{"formula": "Fe3Co2Ni7", "sg": "C2", "case": "+2% biaxial strain in the (001) plane, other dimensions held", "xc": "PET-OMat-S (machine-learned potential)", "total energy per atom referenced to zero strain [meV/atom]": 11.79, "average in-plane stress (σ_xx + σ_yy)/2 (tensile > 0) [GPa]": 8.282}
{"formula": "Sr6TaO8", "sg": "Fm-3m", "case": "-3% biaxial strain in the (001) plane, other dimensions held", "xc": "SevenNet-l3i5 (machine-learned potential)", "total energy per atom referenced to zero strain [meV/atom]": 18.94, "average in-plane stress (σ_xx + σ_yy)/2 (tensile > 0) [GPa]": -6.098}
{"formula": "body-centered cubic V", "case": "+2% (111) biaxial strain", "xc": "MACE-MPA-0 (machine-learned potential)", "total energy per atom referenced to zero strain [meV/atom]": 0.818, "average in-plane stress (σ_xx + σ_yy)/2 (tensile > 0) [GPa]": 0.449}
{"formula": "Sb2InSn", "sg": "P4/mmm, No. 123", "case": "ε_biax = -3% in the (001) plane, all other strains zero", "xc": "optB88-vdW", "remark": "doubtful", "total energy per atom referenced to zero strain [meV/atom]": 23.13}
{"formula": "KSmSe2", "sg": "R-3m", "case": "+2% uniaxial strain along [11-20]", "xc": "PET-OMat-S (machine-learned potential)", "total energy per atom referenced to zero strain [meV/atom]": 2.195, "axial stress under uniaxial loading (tensile positive) [GPa]": 1.148}
{"formula": "Co7Pd intermetallic", "sg": "P-6m2, No. 187", "case": "+0.5% (10-10) biaxial strain", "xc": "MEAM (force field)", "total energy per atom referenced to zero strain [meV/atom]": 0.757, "average in-plane stress (σ_xx + σ_yy)/2 (tensile > 0) [GPa]": 2.039}
{"formula": "WCo5", "sg": "Cmmm", "case": "+1.2% biaxial strain in the (001) plane", "xc": "MACE-MPA-0 (machine-learned potential)", "total energy per atom referenced to zero strain [meV/atom]": 3.357, "average in-plane stress (σ_xx + σ_yy)/2 (tensile > 0) [GPa]": 3.795}
{"formula": "indium telluride In2Te3", "sg": "Cmc21, No. 36", "case": "+0.5% (001) biaxial strain", "xc": "PET-MAD-S 1.6+D3(BJ) (machine-learned potential)", "total energy per atom referenced to zero strain [meV/atom]": 0.298, "average in-plane stress (σ_xx + σ_yy)/2 (tensile > 0) [GPa]": 0.270}
{"formula": "calcium lanthanum indium sulfide Ca2LaInS4", "sg": "P2/m, No. 10", "case": "-1.2% (001) biaxial strain", "xc": "SCAN+rVV10", "total energy per atom referenced to zero strain [meV/atom]": 2.332, "average in-plane stress (σ_xx + σ_yy)/2 (tensile > 0) [GPa]": -0.977}
{"formula": "cadmium mercury zinc telluride Cd3Hg2ZnTe6", "sg": "P3m1, No. 156", "case": "+1.6% (0001) biaxial strain", "xc": "PET-OMat-S+D3(BJ) (machine-learned potential)", "total energy per atom referenced to zero strain [meV/atom]": 3.596, "average in-plane stress (σ_xx + σ_yy)/2 (tensile > 0) [GPa]": 1.075}
{"formula": "indium gallium aluminum phosphide InGa2Al2P5", "sg": "I-4m2, No. 119", "case": "-3% (001) biaxial strain", "xc": "DFT-PBEsol", "total energy per atom referenced to zero strain [meV/atom]": 15.78, "average in-plane stress (σ_xx + σ_yy)/2 (tensile > 0) [GPa]": -4.051}
{"formula": "Na2ZrSeO6", "sg": "R-3", "case": "-1% biaxial strain in the (0001) plane", "xc": "MS1", "total energy per atom referenced to zero strain [meV/atom]": 1.816, "average in-plane stress (σ_xx + σ_yy)/2 (tensile > 0) [GPa]": -3.010}
{"formula": "UNi5", "sg": "F-43m", "case": "+2% biaxial strain in the (001) plane", "xc": "MACE-MPA-0 (machine-learned potential)", "total energy per atom referenced to zero strain [meV/atom]": 7.023, "average in-plane stress (σ_xx + σ_yy)/2 (tensile > 0) [GPa]": 4.256}
{"formula": "barium nickel oxide BaNiO3", "sg": "P63mc, No. 186", "case": "+0.75% (0001) biaxial strain", "xc": "BEEF-vdW", "total energy per atom referenced to zero strain [meV/atom]": 0.605, "average in-plane stress (σ_xx + σ_yy)/2 (tensile > 0) [GPa]": 1.284}
{"formula": "potassium yttrium indium chloride KYIn2Cl6", "sg": "R3, No. 146", "case": "+1.5% [1-100]/[0001] shear strain", "xc": "MACE-MPA-0 (machine-learned potential)", "total energy per atom referenced to zero strain [meV/atom]": 0.116, "stress in shear [GPa]": 0.072}
{"formula": "kesterite Cu2ZnGeTe4", "case": "uniaxial [001] strain of +1%", "xc": "optPBE-vdW", "total energy per atom referenced to zero strain [meV/atom]": 0.313, "axial stress under uniaxial loading (tensile positive) [GPa]": 0.379}
{"formula": "potassium magnesium fluoride K3Mg2F7", "sg": "I4/mmm, No. 139", "case": "-3% (001) biaxial strain", "xc": "PET-OMAD-S (machine-learned potential)", "total energy per atom referenced to zero strain [meV/atom]": 10.84, "average in-plane stress (σ_xx + σ_yy)/2 (tensile > 0) [GPa]": -4.466}
{"formula": "MoRu3Ni2 intermetallic", "sg": "Amm2, No. 38", "case": "uniaxial [100] strain of -2%", "xc": "MACE-MPA-0 (machine-learned potential)", "total energy per atom referenced to zero strain [meV/atom]": 6.433, "axial stress under uniaxial loading (tensile positive) [GPa]": -7.741}
{"formula": "B6P5As", "sg": "Cm, No. 8", "case": "+2.25% [001]/[010] shear strain", "xc": "PET-MAD-S 1.6 (machine-learned potential)", "total energy per atom referenced to zero strain [meV/atom]": 2.882, "stress in shear [GPa]": 3.468}
{"formula": "mercury zinc oxide HgZnO2", "sg": "R-3m, No. 166", "case": "-2.4% (10-10) biaxial strain", "xc": "SevenNet-0 (machine-learned potential)", "remark": "doubtful: a label or description may not fit the structure that was computed", "total energy per atom referenced to zero strain [meV/atom]": 11.47, "average in-plane stress (σ_xx + σ_yy)/2 (tensile > 0) [GPa]": -3.551}
{"formula": "Y2C3N6", "sg": "R-3c, No. 167", "case": "+1.2% (0001) biaxial strain", "xc": "DFT-PBEsol", "total energy per atom referenced to zero strain [meV/atom]": 1.134, "average in-plane stress (σ_xx + σ_yy)/2 (tensile > 0) [GPa]": 1.124}
{"formula": "Mg2AsP7", "sg": "P1", "case": "-1% uniaxial strain along [001]", "xc": "PET-OMAD-S (machine-learned potential)", "total energy per atom referenced to zero strain [meV/atom]": 0.676, "axial stress under uniaxial loading (tensile positive) [GPa]": -1.054}
{"formula": "kesterite Cu2ZnSnSe4", "case": "+2.25% (110) biaxial strain", "xc": "SG4", "total energy per atom referenced to zero strain [meV/atom]": 7.462, "average in-plane stress (σ_xx + σ_yy)/2 (tensile > 0) [GPa]": 2.402}
{"formula": "Rh4InAl3 intermetallic", "sg": "P4/mmm, No. 123", "case": "-2% (001) biaxial strain", "xc": "PET-OMAD-S (machine-learned potential)", "total energy per atom referenced to zero strain [meV/atom]": 4.661, "average in-plane stress (σ_xx + σ_yy)/2 (tensile > 0) [GPa]": -2.449}
{"formula": "face-centered cubic Al", "case": "+2.25% [001]/[110] shear strain", "xc": "PET-OMat-S (machine-learned potential)", "total energy per atom referenced to zero strain [meV/atom]": 0.809, "stress in shear [GPa]": 0.692}
{"formula": "lead tin selenide Pb7SnSe8", "sg": "Fm-3m, No. 225", "case": "ε_biax = +1% in the (001) plane, all other strains zero", "xc": "GFN1-xTB (tight binding)", "total energy per atom referenced to zero strain [meV/atom]": 4.424, "average in-plane stress (σ_xx + σ_yy)/2 (tensile > 0) [GPa]": 2.732}
{"formula": "BaMg2LaFe intermetallic", "sg": "P4/mmm, No. 123", "case": "-2% (001) biaxial strain", "xc": "MACE-MPA-0 (machine-learned potential)", "total energy per atom referenced to zero strain [meV/atom]": 5.011, "average in-plane stress (σ_xx + σ_yy)/2 (tensile > 0) [GPa]": -1.431}
{"formula": "indium gallium aluminum phosphide In3GaAl3P7", "sg": "R3m, No. 160", "case": "+1% (0001) biaxial strain", "xc": "MACE-MPA-0 (machine-learned potential)", "total energy per atom referenced to zero strain [meV/atom]": 2.351, "average in-plane stress (σ_xx + σ_yy)/2 (tensile > 0) [GPa]": 1.606}
{"formula": "ZrTi7Au2Ag2", "sg": "I4mm", "case": "+2.25% biaxial strain in the (001) plane, other dimensions held", "xc": "EAM (force field)", "remark": "doubtful: it relaxed to a cell whose proportions differ from the given one's by over 8%", "total energy per atom referenced to zero strain [meV/atom]": 11.90, "average in-plane stress (σ_xx + σ_yy)/2 (tensile > 0) [GPa]": 4.376}
{"formula": "Fe4Pd3Ni intermetallic", "sg": "I4/mmm, No. 139", "case": "-0.8% (001) biaxial strain", "xc": "SevenNet-l3i5 (machine-learned potential)", "total energy per atom referenced to zero strain [meV/atom]": 1.206, "average in-plane stress (σ_xx + σ_yy)/2 (tensile > 0) [GPa]": -1.879}
{"formula": "lanthanum silver oxide LaAg2O4", "sg": "I41/a, No. 88", "case": "-1.5% (001) biaxial strain", "xc": "DFT-r2SCAN", "total energy per atom referenced to zero strain [meV/atom]": 3.812, "average in-plane stress (σ_xx + σ_yy)/2 (tensile > 0) [GPa]": -2.760}
{"formula": "sodium indium iodide NaIn4I5", "sg": "R-3m, No. 166", "case": "+1.2% (0001) biaxial strain", "xc": "r2SCAN+rVV10", "total energy per atom referenced to zero strain [meV/atom]": 0.447, "average in-plane stress (σ_xx + σ_yy)/2 (tensile > 0) [GPa]": 0.151}